Simulation summary

DFT (PBEsol) gives AlSb2Se in P-1 (on the lattice of InSb2Se) an average distance from each atom to its closest neighbor of 2.614 Å and a mean bond length between the Al site and its 4 nearest neighbours of 2.560 Å.